Calculated properties

1. otherwise H-terminated Si(001)-(2×1), reaction SiH3CH3(g) → SiH3* + CH3* (dissociative adsorption) at neighbouring atoms of two dimers in one row (bare Si and bare Si), lateral cell area of 2.36 nm²: transition-state theory on HSE06-D3(BJ)//r2SCAN+rVV10 (remark: r2SCAN+rVV10 missed its lab check on barriers) lg(r/s⁻¹) per free surface site, gas → TS, 1 Torr, 400 °C -2.6, lg(r/s⁻¹) per free surface site, gas → TS, 1 Torr, 600 °C -1.6, lg(r/s⁻¹) per free surface site, gas → TS, 1 Torr, 800 °C -0.9, lg(r/s⁻¹) per free surface site, gas → TS, 1 Torr, 1000 °C -0.5, log10(k/s⁻¹) from the adsorbed state at 400 °C 4.7, log10(k/s⁻¹) from the adsorbed state at 600 °C 6.3
2. hydroxylated α-cristobalite SiO₂(101) with 4.9 single silanols per nm², etch step (*O)3SiF + HF(g) → (*O)2SiF2 + *OH (HF breaking the Si-O back bond, with a neighbouring group of the surface as the proton's relay), A = 1.63 nm² per surface cell: transition-state theory on RPBE//r2SCAN+rVV10 (remark: r2SCAN+rVV10 missed its lab check on barriers) log10 of the pseudo-first-order rate constant in s⁻¹ per free site, from the gas at 1 Torr and 25 °C -28.4, log10 of the pseudo-first-order rate constant in s⁻¹ per free site, from the gas at 1 Torr and 250 °C -15.6, log10 of the pseudo-first-order rate constant in s⁻¹ per free site, from the gas at 1 Torr and 600 °C -8.8, log10(k/s⁻¹) from the adsorbed state at 25 °C -23.5, log10(k/s⁻¹) from the adsorbed state at 250 °C -8.4, log10(k/s⁻¹) from the adsorbed state at 600 °C -0.5